Computed values

- diamond cubic silicon, manganese at a substitutional site, charge 0, spin 3/2, about C3v symmetry, nucleus: Si with 4 Si at 2.33 to 2.36 Å, 3.85 Å from the atom with the most spin, mean of 3 alike: HSE06 (remark: may be spin-contaminated; the isotropic part lacks core polarization) smallest-magnitude principal value of the ²⁹Si hyperfine tensor -2.43 MHz, median-magnitude eigenvalue of A(²⁹Si) -2.89 MHz, largest-magnitude principal value of the ²⁹Si hyperfine tensor -3.53 MHz
- beta-silicon nitride (P6₃/m), iron dopant on a silicon site, charge -1, spin 5/2, about Cs symmetry, nucleus: Si with 4 N at 1.68 to 1.75 Å, 3.05 Å from the atom with the most spin, mean of 2 alike: HSE06 (remark: the isotropic part lacks core polarization) smallest-magnitude principal value of the ²⁹Si hyperfine tensor -2.31 MHz, median-magnitude eigenvalue of A(²⁹Si) -2.67 MHz, largest-magnitude principal value of the ²⁹Si hyperfine tensor -4.23 MHz
- beta-silicon carbide, carbon divacancy, 3C polytype, charge +1, spin 1/2, about Cs symmetry, nucleus: Si with 4 C at 1.88 to 1.89 Å, 3.05 Å from the atom with the most spin, mean of 2 alike: HSE06 (remark: the isotropic part lacks core polarization) smallest-magnitude principal value of the ²⁹Si hyperfine tensor -14.2 MHz, median-magnitude eigenvalue of A(²⁹Si) -14.7 MHz, largest-magnitude principal value of the ²⁹Si hyperfine tensor -21.6 MHz
- zinc-blende SiGe (F-43m), vacancy of Ge next to interstitial F, an ordered alloy, charge -2, spin 1/2, about Cs symmetry, nucleus: Si with 4 Ge at 2.40 to 2.42 Å, 6.27 Å from the atom with the most spin, mean of 2 alike: HSE06 (remark: the isotropic part lacks core polarization) smallest-magnitude principal value of the ²⁹Si hyperfine tensor -11.1 MHz, median-magnitude eigenvalue of A(²⁹Si) -11.4 MHz, largest-magnitude principal value of the ²⁹Si hyperfine tensor -17.8 MHz
- alpha-quartz silica, complex of a germanium dopant on a silicon site and a nitrogen dopant on an oxygen site, charge +1, spin 1, about C1 symmetry, nucleus: Si with 3 O at 1.58 Å and 1 N at 1.81 Å, 1.81 Å from the atom with the most spin: HSE06 (remark: the isotropic part lacks core polarization) smallest-magnitude principal value of the ²⁹Si hyperfine tensor 18.8 MHz, median-magnitude eigenvalue of A(²⁹Si) 20.3 MHz, largest-magnitude principal value of the ²⁹Si hyperfine tensor 20.6 MHz
- Si₂N₂O (disilicon dinitride oxide) (Cmc2₁), complex of an oxygen antisite on the nitrogen site and a nitrogen monovacancy, charge -1, spin 1/2, about C1 symmetry, nucleus: Si with 1 O at 1.64 Å and 3 N at 1.69 to 1.75 Å, 3.31 Å from the atom with the most spin: HSE06 (remark: the isotropic part lacks core polarization) smallest-magnitude principal value of the ²⁹Si hyperfine tensor -56.3 MHz, median-magnitude eigenvalue of A(²⁹Si) -56.5 MHz, largest-magnitude principal value of the ²⁹Si hyperfine tensor -66.4 MHz